Crystal	System	Theory	Remark	log10[k(250 °C)/s⁻¹] for the adsorbed precursor state reacting
a-SiO2 at 4.1 OH nm⁻² with surface-bound O-Co(C5H5)* from the CoCp2 + O-H* ligand-exchange step with cyclopentadiene elimination	reaction Co(C5H5)* + H2 → CoH(C5H5)* + H* (with that H on an atom that held the fragment), 1.45 nm² surface unit cell, gas-phase pressure of 10 Pa	transition-state theory on optB88-vdW//r²SCAN+rVV10	not checked against measurements; a spin crossing wasn't calculated; an unconfirmed saddle; one patch of a glass that a learned potential made; the precursor's own reaction is doubtful; the slab has a lower form; with estimated vibrations	1.7
pristine Ru(0001)	reaction [C4H6O2]H* + RuO4 → [C4H6O2]ORuO2(OH)* at a full inhibitor layer of butanoic acid (bound by nPrCOOH → C4H7O2* + ½ H2; 6.3 per nm²), less one molecule per cell,, 1.57 nm² surface unit cell, gas-phase pressure of 10 Pa	transition-state theory on rev-vdW-DF2//r²SCAN+rVV10	not checked against measurements; an unconfirmed saddle; the adsorbed precursor is ionized, so this holds only at about one per cell; with estimated vibrations	-2.9
pristine W(110)	reaction [C4H9S]* + AlEt3 → Et* + [C4H9S]AlEt2 (AlEt3 = triethylaluminium) at a full inhibitor layer of butanethiol (bound by BuSH → C4H9S* + ½ H2; 6.1 per nm²), less one molecule per cell,, 1.48 nm² surface unit cell, gas-phase pressure of 10 Pa	transition-state theory on rev-vdW-DF2//r²SCAN+rVV10	not checked against measurements; from a constrained structure, not a true saddle; its electronic state is in doubt; the reference layer relaxed to a lower form; with estimated vibrations	-1.8
bare TiN(100)	reaction [C6H5O3P]H* + Ru(EtCp)2 → [C6H5O3P]Ru(EtCp)* + EtCpH (Ru(EtCp)2 = bis(ethylcyclopentadienyl)ruthenium) at a full inhibitor layer of phenylphosphonic acid (bound by PhPO3H2 → PC6H6O3* + ½ H2; 4.5 per nm²), 1.78 nm² cell, gas at 10 Pa	transition-state theory on rev-vdW-DF2//r²SCAN+rVV10	not checked against measurements; from a constrained structure, not a true saddle; its electronic state is in doubt; with estimated vibrations	-55.2
OH-terminated monoclinic HfO2(-111) (2.3 terminal and 2.3 bridging OH nm⁻²)	reaction Ru(EtCp)2 → Ru(EtCp)* + EtCp* (Ru(EtCp)2 = bis(ethylcyclopentadienyl)ruthenium), 1.31 nm² surface unit cell, gas-phase pressure of 10 Pa	transition-state theory on optB88-vdW//r²SCAN+rVV10	r2SCAN+rVV10 missed its lab check on sticking probabilities; with estimated vibrations	-11.0
pristine Cu(111)	reaction [C4H7O2]* + HfCp(NMe2)3 → NMe2* + [C4H7O2]Hf(C5H5)(NMe2)2* (HfCp(NMe2)3 = (cyclopentadienyl)tris(dimethylamido)hafnium) at a full inhibitor layer of butanoic acid (bound by nPrCOOH → C4H7O2* + ½ H2; 6.1 per nm²), less one molecule per cell,, 1.48 nm² surface unit cell, gas-phase pressure of 10 Pa	transition-state theory on rev-vdW-DF2//r²SCAN+rVV10	not checked against measurements; a structure isn't fully relaxed; a surface atom is drawn up, over an unknown barrier; from a constrained structure, not a true saddle; with estimated vibrations	-24.7